Q: What does r2SCAN give for the (101) surface of Li4IrO4 (I4/m) (9.8 Å film) (remark: not the ground state; doubtful: two programs disagree under PBEsol)?
A: The highest spin moment of any atom is 1.469 μB.

Task: estimate the r2SCAN result for CaSn$_3$GeO$_9$ (C2) (remark: doubtful).
Answer: hole conductivity effective mass (directional harmonic mean) 4.718 mₑ

Q: What does SCAN give for a (001) thin film of ZrO$_2$ (around 8 Å in thickness)?
A: The CBM depth below vacuum is 3.17 eV.

Q: What does HSE06 give for CoCuSn$_6$(10-10) (R-3) (slab thickness = 7.0 Å) (remark: doubtful: it includes the strain energy of another functional's geometry)?
A: The surface energy σ is 0.28 J m-2.

Q: What does r2SCAN-L give for Hf replacing Zr (14-fold site) in Zr$_5$Al$_2$Sn (Fmmm) (on 1 of 20 sublattice sites) (remark: doubtful: it includes the strain energy of another functional's geometry)?
A: The energy of substitution is 0.14 eV.

Q: What does r2SCAN+D3(BJ) give for TaNb$_2$Ge$_6$(001) (C222) (slab thickness = 6.7 Å) (remark: doubtful: it includes the strain energy of another functional's geometry)?
A: The surface energy σ is 2.24 J m-2.

Q: What does HSE06 give for Co replacing Pt (site 5 of 6) in Pt$_6$Pd$_4$Si$_5$ (C2) (on 1 of 12 sublattice sites)?
A: The electronic DOS in a window of about ±0.4 eV centered on the Fermi energy is 0.267 states/eV per atom.

Task: estimate the r2SCAN result for TaMo$_3$Ge$_7$Si (Pm).
Answer: lattice parameter a 6.361 Å, length of lattice vector b 3.441 Å and c lattice constant 8.639 Å

Q: What does PBEsol give for AuGeP$_2$(110) (I-42d) (slab thickness = 3.9 Å)?
A: The work function is 5.12 eV.

Task: estimate the PBEsol result for Pt replacing Ta (site 1 of 3) in Ta$_5$Si$_3$ (Fmmm) (on 1 of 20 sublattice sites).
Answer: energy of substitution 0.57 eV

Q: What does r2SCAN give for the (101) surface of V8Sn (I4/mmm) (11.5 Å film)?
A: The work function is 3.65 eV.

Task: estimate the optB88-vdW result for a two-dimensional (2D) nanosheet of Ge$_2$SnF$_8$ (C2/m) (1L).
Answer: CBM depth below vacuum 3.69 eV